DFT results

crystal & symmetry & case & method & remark & result \\
\hline
Ti$_3$Ta$_3$Si$_4$ & Amm2, no. 38 & - & LAK & doubtful: it includes the strain energy of another functional's geometry & formation energy -0.72 eV/atom \\
VS$_2$H & R3m, no. 160 & lattice parameters set to TaS$_2$H values & HSE06+D3(BJ) & - & calculated minimum vertical band gap 1.628 eV; harmonic mean of the directional hole effective masses 3.463 m_0 \\